Calculated properties

At the PBEsol level, a Cu_Ag center in tetragonal Mg-Rh-Ag compound Mg4RhAg (space group P4/mmm) (1 in 4) (remark: doubtful) shows a substitution energy of 0.4 eV. According to HSE06, an As_i^0 center in tetragonal In2Ga3As4Sb (space group I-4m2) (30-atom cell) has a calculated energy separation between the highest filled and lowest empty states of 0.000 eV. According to HISS, a tetragonal Sc-Ta-Fe compound ScTa4Fe5(1 1 0) slab (space group P4/mmm) (8.6 Å film) (remark: doubtful: it includes the strain energy of another functional's geometry) has a surface energy of 2.3 J m⁻². According to r2SCAN, a hexagonal Zr-V-Pt compound Zr2V3Pt(10-10) slab (space group P63/mmc) (13.2 Å film) has a surface energy of 2.4 J m⁻². According to r2SCAN, an Al_Ge center (site 3 of 3) in monoclinic Co7NiSiGe3 (space group Pm) (1 in 6) (remark: doubtful: it includes the strain energy of another functional's geometry) has a substitution energy of -0.5 eV. At the r2SCAN level, a rock-salt NaH(0 0 1) slab (7.2 Å film) shows a film thickness t from the outermost nuclear positions of 4.793 Å. According to PBEsol, a N_i^0 center in monoclinic TaWMo2N4 (tantalum tungsten molybdenum nitride) (space group C2) (24-atom cell, from the pure elements) has a formation energy of 2.8 eV. At the HSE06 level, the (100) surface of YAuO (space group P4/nmm) (5.7 Å film) shows a calculated E_g of 0.9 eV.